hydroxylated monoclinic HfO2(001), with 7.6 bridging OH per nm², Si atom (bonded to 4 F, and to O of the surface) of intact adsorbed SiF4, coverage 0.95 per nm² by r²SCAN+rVV10 => shortest Si–F bond length 1.59 angstrom, maximum bond distance r_max(Si–F) 1.82 angstrom, Si–O bond length to the surface 1.69 angstrom, height along the surface normal, measured from the adsorbate-free slab's topmost heavy atom 1.4 angstrom